| Compound | Symmetry | Method | Remark | Absorption threshold for vertical transitions at α = 1 μm⁻¹ [eV] | Calculated absorption onset energy minus bandgap [eV] | Absorption threshold for vertical transitions at α = 10 μm⁻¹ [eV] | Absorption coefficient at 589 nm from direct transitions [per μm] | η_max of an ideal 0.5 μm thick solar cell (direct transitions only) [%] |
|---|---|---|---|---|---|---|---|---|
| K3CaNi2F9 | P-3m1 | r²SCAN+U shifted to the HSE06 gap | - | 6.86 | 0.32 | 6.91 | 0.00 | 0.0 |
| TlCaPO4 | P21/m | r²SCAN+rVV10 shifted to the HSE06 gap | - | 5.46 | 0.05 | 5.81 | 0.00 | 0.0 |
| MnV4O12 | C2 | r²SCAN+U shifted to the HSE06 gap | - | 3.13 | 0.27 | 3.50 | 0.00 | 3.7 |
| KBa4(BO3)3 | Ama2 | r²SCAN shifted to the HSE06 gap | - | 6.21 | 0.73 | 6.95 | 0.00 | 0.0 |
| TlPb2InCl8 | P2/m | r²SCAN+rVV10 shifted to the HSE06 gap | - | 3.59 | 0.38 | 4.64 | 0.00 | 1.0 |
| Sr3WN4 | Pmn21 | r²SCAN shifted to the HSE06 gap | - | 3.49 | 0.36 | 3.86 | 0.00 | 1.4 |
| Cs2IrAgH6 | P-3m1 | r²SCAN shifted to the HSE06 gap | - | 4.55 | 0.26 | 4.72 | 0.00 | 0.0 |
| C28H22Cd3O20P4 | P-1 | r²SCAN+rVV10 shifted to the HSE06 gap | - | 4.49 | 0.00 | 4.59 | 0.00 | 0.0 |
| La3MnAlSe7 | P63 | r²SCAN+rVV10 shifted to the HSE06 gap | - | 2.92 | 0.10 | 3.24 | 0.00 | 5.3 |
| MnInAlF6 | P312 | r²SCAN+U shifted to the HSE06 gap | - | 5.08 | 0.24 | 5.17 | 0.00 | 0.0 |
| KRh(SO4)2 | C2/m | r²SCAN shifted to the HSE06 gap | - | 3.90 | 0.44 | 5.13 | 0.00 | 0.1 |
| RaPbCl4 | P4/mmm | r²SCAN shifted to the HSE06 gap + SOC | - | 4.25 | 0.48 | 4.70 | 0.00 | 0.0 |
| C6H10N3O11P2Tb | C2/c | r²SCAN+rVV10 shifted to the HSE06 gap | 4f levels left out | 4.98 | 0.06 | 6.17 | 0.00 | 0.0 |
| Na2YMoO4(PO4) | Ibca | r²SCAN shifted to the HSE06 gap | - | 5.79 | 0.03 | 6.04 | 0.00 | 0.0 |
| FrSbCl4 | C2/m | r²SCAN+rVV10 shifted to the HSE06 gap | - | 4.65 | 0.24 | 4.67 | 0.00 | 0.0 |
| C7H9FN2O2 | P-1 | r²SCAN+rVV10 shifted to the HSE06 gap | - | 4.42 | 0.13 | 4.45 | 0.00 | 0.0 |